(20$\bar{1}$)-oriented As1 Ga3 Mo3 Si2 surface in C2 by r2SCAN+rVV10 -> work function 4.5 eV
ErPdSb in F-43m by DFT-r2SCAN -> modulus of rigidity (G) 50 GPa, modulus of elasticity 129 GPa; vs expt.: Young's modulus 123 GPa (half-Heusler, polycrystal, PEM)
Al8 H8 Mo3 N16 V1 in P6$_{3}$/mmc by DFT-r2SCAN -> D$_{calc}$ 3.84 g/cc, decomposition energy (negative if stable) 93 meV atom⁻¹, cohesive energy E$_{c}$ 4.99 eV atom⁻¹, DOS at the Fermi level 0.05 per eV per atom
Cd2 Na3 O6 Sb1 in Fddd by DFT-r2SCAN -> volume per atom 12 Å^3/atom
Hf4SbN4Te in P2/m, (20-1) surface by DFT-r2SCAN -> surface energy per unit area 0.9 J/m²
HgZnSi2As4 in I-4 by DFT-r2SCAN -> bulk modulus B 73 GPa
Mg9 S2 Se5 Te2 in Pmn2$_{1}$ by r2SCAN+rVV10 -> theoretical bandgap energy 2.0 eV
Ru2 Sb1 Ta1 Te1 Zr1 in P$\bar{4}$m2 by DD-r2SCANH with spin-orbit coupling -> E$_{g}$^dir − E$_{g}$ (DD-r2SCANH) 0.83 eV
ordered WTe$_{0.5}$Se$_{1.5}$ in R3m by DFT-r2SCAN -> E$_{f}$ -0.5 eV atom⁻¹
Ba2 Ga1 Nb1 O6 in P6$_{3}$/mmc by DFT-r2SCAN -> net spin moment 0.0 Bohr magnetons per atom
ZnAl in P63/mmc by r2SCAN+rVV10 -> net spin moment 0.0 Bohr magnetons per atom
K7 Mo3 O13 in P$\bar{1}$ by r2SCAN+U -> volume per atom 19 Å^3/atom
ordered HfTaCuGeSi$_{2}$Se$_{0.5}$S$_{0.5}$ in P4mm by DFT-r2SCAN -> modulus of rigidity (G) 94 GPa, modulus of elasticity 232 GPa
Ba1 Cd18 Se36 Zn17 in Fmm2 by HSEsol -> theoretical direct gap E$_{g}$^dir 1.78 eV, D$_{calc}$ 5.54 g/cc, decomposition energy (negative if stable) 32 meV atom⁻¹
As1 Bi7 Cu1 Ni3 O24 in Cmme by r2SCAN+U -> E$_{f}$ -1.1 eV atom⁻¹
Al1 Re1 Si1 in P4/nmm by DFT-r2SCAN -> net spin moment 0.0 Bohr magnetons per atom
S4 Si1 Y5 in I4/m by DFT-r2SCAN -> net spin moment 0.0 Bohr magnetons per atom
LaLu(CN2)3 in R3c, (02-21) surface by DFT-r2SCAN -> surface energy per unit area 0.7 J/m²
Br6 Ca2 Sn1 in R$\bar{3}$m by r2SCAN+rVV10 -> D$_{calc}$ 3.83 g/cc, decomposition energy (negative if stable) 19 meV atom⁻¹, cohesive energy E$_{c}$ 3.66 eV atom⁻¹
(21$\bar{3}$0)-oriented Pt1 Ta4 Zn2 surface in P6/mmm by DFT-r2SCAN -> surface energy per unit area 2.5 J/m²
TiCuAl2 in P4/mmm by DFT-r2SCAN -> volume per atom 14 Å^3/atom
K2MgS2 in Ibam by r2SCAN+rVV10 -> net spin moment 0.0 Bohr magnetons per atom
Hg2Cd9 in P-6m2 by r2SCAN+rVV10 -> net spin moment 0.0 Bohr magnetons per atom
Au2 Ir4 K1 Lu2 Sc3 in P4/mmm by DFT-PBEsol -> net spin moment 0.0 Bohr magnetons per atom
O2 Rb1 Sc1 in I$\bar{4}$2d by DFT-r2SCAN -> theoretical direct gap E$_{g}$^dir 4.21 eV
CuZn2GaTe4 in I-42m by DFT-r2SCAN -> modulus of rigidity (G) 27 GPa, modulus of elasticity 68 GPa
Co1 Ge1 O6 Te1 in P4$_{2}$nm, neutral oxygen vacancy (VO) by DFT-r2SCAN -> M$_{tot}$(with vacancy) − M$_{tot}$(pristine) 0.01 μ_B
Ca1 Hf15 O31 in P1 by DFT-r2SCAN -> modulus of rigidity (G) 80 GPa, modulus of elasticity 210 GPa
C1 Ga1 Ti1 V1 in Pnma by DFT-r2SCAN -> modulus of rigidity (G) 119 GPa, modulus of elasticity 289 GPa
Ba6 Cr5 O24 V1 in P2$_{1}$/m by r2SCAN+U -> E$_{f}$ -2.5 eV atom⁻¹
stishovite (SiO2) in P42/mnm by DFT-r2SCAN -> modulus of rigidity (G) 226 GPa, modulus of elasticity 546 GPa; vs expt.: shear modulus 220 GPa (stishovite (rutile structure), 298 K, isotropic average), Young's modulus 536.2 GPa (stishovite)
Ba2 S4 Si1 in P2$_{1}$/m by DFT-r2SCAN -> ε$_{∞}$ (r2SCAN) 4.52